First-principles data

Compound; Space group; Method; Mean nearest-neighbor distance dNN(Rb) [Å]; Mean nearest-neighbor distance dNN(K) [Å]
Cl2 F2 K1 Rb3; Pm, monoclinic; DFT (PBE); 2.804; 2.539